In5AlP3Sb3 (Amm2), +2.4% uniaxial strain along [010], other dimensions held by HSE06 hybrid DFT → density of states within about 0.4 eV of the Fermi level 0.303 states/eV per atom, energy relative to the unstrained cell 5.259 meV/atom, uniaxial stress, positive in tension 2.842 GPa